{"compound": "RuOs2O6", "space_group": "P42/mnm", "method": "r²SCAN", "transport spin polarization (negative if minority spins dominate) [%]": 3}